Calculated properties

## Cl6GeMn2 (#12), in the Mn2GeBr6 lattice
rVV10 results
net magnetic moment: 1.11 μB/atom

## F4Rb2V (#139), up-up-down spin configuration
PBEsol results
net magnetic moment: 0.14 μB/atom

## O6TiY3 (#146)
PBEsol results
net magnetic moment: 0.10 μB/atom

## AlGaMn (#131)
BEEF-vdW results
net magnetic moment: 0.49 μB/atom

## Cd3Pu (#221)
HSE03 results
remark: not the ground state
net magnetic moment: 0.00 μB/atom

## CoFe6Ni (#65)
PBEsol results
net magnetic moment: 2.05 μB/atom

## Fe2MnNi (#123), biaxially strained by +1.6% in the (001) plane, cell otherwise fixed
OFR2 results
remark: doubtful
net magnetic moment: 0.79 μB/atom

## FSSm (#166)
SOGGA results
net magnetic moment: 1.67 μB/atom

## LaFeSe3 (Pnma)
PBEsol results
net magnetic moment: 0.53 μB/atom

## Mn6BGe2 (P-62m)
r²SCAN results
net magnetic moment: 2.09 μB/atom

## Ba3Fe2SnO9 (P-3m1)
HSE06 results
net magnetic moment: 0.53 μB/atom

## NpOSe (#129), uniaxial strain ∥ [100]: +2.4%, transverse dimensions constant
TASK results
net magnetic moment: 1.00 μB/atom

## CrF6Nb (#123), in the NbMoF6 lattice
PBEsol results
net magnetic moment: 0.49 μB/atom

## MoSn3Te8 (#156)
HSE12 results
remark: doubtful
net magnetic moment: 0.18 μB/atom

## CoRhAg14 (Cmmm)
LDA results
net magnetic moment: 0.09 μB/atom

## CrInPt2 (#123), biaxially strained by +2.4% in the (001) plane, cell otherwise fixed
r²SCAN results
net magnetic moment: 0.00 μB/atom

## CrPt3 (#139), moments alternating up-down-up-down
LDA results
net magnetic moment: 0.00 μB/atom
experiment: CrPt3 (Cu3Au type, Pm-3m): saturation moment per atom = 0.545 μB (0 K, ordered state)

## GeLaMn2Si (#107), +1.5% biaxial strain parallel to (001)
MS-PBEl results
net magnetic moment: 0.86 μB/atom

## Co5In2Ni (#160), -1% biaxial strain parallel to (10-10)
PBEsol results
net magnetic moment: 1.03 μB/atom

## hcp Ni (P63/mmc), -1.5% uniaxial strain along [0001]
PBEsol results
net magnetic moment: 0.63 μB/atom
experiment: unstrained Ni (fcc, Fm-3m): saturation moment per atom = 0.61 μB (0 K)

## Mn3FeCo2Ni6 (Pmm2)
HSE06 results
net magnetic moment: 1.80 μB/atom

## AlFe2Pt3 (#65), (100)-layered antiferromagnetic order
r²SCAN results
net magnetic moment: 0.00 μB/atom

## Al6Co5Pt (#65)
r²SCAN results
net magnetic moment: 0.20 μB/atom

## C30H15IN9 (#1), at 1 gigapascals
r2SCAN+D3(BJ) results
remark: doubtful: the cell isn't fully relaxed
net magnetic moment: 0.02 μB/atom